First-principles data

- Ca/Ta co-doped tetragonal ZrO2 (P42/nmc) with 6.25% Ca and 12.5% Ta on the cation sites, fully relaxed Zr26Ta4Ca2O64 supercell, one special quasi-random structure: HSE06 on r2SCAN+rVV10 geometries (remark: not checked against measurements) calculated electronic band gap (counting any defect levels) 5.28 eV
- T-phase CdBr2 homobilayer with parallel AA stacking, site order: bottom to top, uppercase = anion: rev-vdW-DF2 with spin-orbit coupling (remark: not checked against measurements) calculated electronic band gap 2.75 eV
- polar orthorhombic (Pca21) ZrO2 with Ga on 6.25% of the cation sites and compensating vacancies on 1.56% of the O sites, (001) film at 0% biaxial strain, one quasi-random Zr30Ga2O63 cell, uniform polarization reversal with oxygen crossing the cation planes, through Pbcm: HSE06 on r2SCAN+rVV10 geometries calculated electronic band gap (at the transition state) 4.90 eV
- lanthanum-doped ZrO2 in the polar Pca2_1 phase, La on 6.25% of cation sites with compensating V_O on 1.56% of O sites, (111)-oriented film at 0% epitaxial strain, biaxial, one Zr30La2O63 special quasirandom structure, uniform switching through the t-phase: HSE06 on r2SCAN+rVV10 geometries calculated electronic band gap (at the transition state) 4.93 eV
- layered hexagonal GaN co-doped with 12.5 cat% Zn and 12.5 cat% Ge, held flat, fully relaxed Ga36Zn6Ge6N48 supercell, one special quasi-random structure: r2SCAN+rVV10 (remark: the same calculation in HSE06 missed its lab check) calculated electronic band gap (counting any defect levels) 1.09 eV
- Sr-substituted rocksalt CaO (1 Sr_Ca per 16-f.u. cell), stress-free, space group Im-3m: r2SCAN+rVV10 (remark: not checked against measurements) calculated electronic band gap 4.12 eV
- zinc blende ZnO co-doped with 8.33% Li and 8.33% Sc on the cation sites, fully relaxed Zn40Li4Sc4O48 supercell, one special quasi-random structure: HSE06 on r2SCAN+rVV10 geometries (remark: this method missed its lab check) calculated electronic band gap (counting any defect levels) 2.71 eV
- Sn-alloyed polar Pca2₁ Hf0.5Zr0.5O2 with Sn on 6.25% of cation sites, (111)-oriented film at +2% biaxial strain, single Hf15Zr15Sn2O64 special quasirandom structure: r2SCAN+rVV10 (remark: not checked against measurements) calculated electronic band gap (counting any defect levels) 4.32 eV